DFT (r2SCAN) predicts that OsMoTa2 (Fm-3m, no. 225) has a lattice constant a of 6.383 Å, a density of 16.55 g/cm³, a mean distance to the nearest neighbour of 2.764 Å and a mean distance from Ta to its 8 nearest neighbours of 2.764 Å. DFT (r2SCAN) predicts that Y3Ag3Si2Ge (P31m) has a lattice constant a of 7.077 Å and a lattice constant c of 4.203 Å. DFT (r2SCAN) gives the Ga_Sn defect in kesterite SnCu2BeSe4 (on 1 of 4 sublattice sites) a lattice constant a of 5.559 Å, a lattice constant c of 10.99 Å, a mean distance from the doped site to its 4 nearest neighbours of 2.432 Å and a change in volume per atom of -1.610 %. DFT (r2SCAN) gives Zn3Rb2O4 (C2/c, no. 15) a lattice constant a of 15.22 Å, a lattice constant b of 6.488 Å and a lattice constant c of 5.743 Å. DFT (r2SCAN) gives Cd substituting for Sb in Zr10AlSnSb4 (I422) (12.5% Cd) a lattice constant a of 11.20 Å, a lattice constant c of 5.597 Å, a mean distance from the doped site to its 10 nearest neighbours of 3.080 Å and a change in volume per atom of 0.019 %. r2SCAN+D3(BJ) gives the N_S defect (site 2 of 4) in TiHfS2Se2 (P3m1, no. 156) (on 1 of 12 sublattice sites) a lattice constant a of 3.560 Å, a lattice constant c of 23.89 Å, a mean distance from the doped site to its 3 nearest neighbours of 2.030 Å and a change in volume per atom of -1.437 %. DFT (r2SCAN) predicts that V substituting for Ag in alpha-AgGaO2 (R-3m) (1 in 7) has a lattice constant a of 2.989 Å, a lattice constant c of 18.66 Å, a mean distance from the doped site to its 2 nearest neighbours of 1.882 Å and a change in volume per atom of 0.503 %. DFT (r2SCAN) gives Hg substituting for Ga (site 1 of 2) in Cs3GaP2 (P21/c) (1 in 8) a lattice constant a of 11.31 Å, a lattice constant b of 8.695 Å, a lattice constant c of 19.18 Å, a mean distance from the doped site to its 3 nearest neighbours of 2.512 Å and a change in volume per atom of 0.677 %.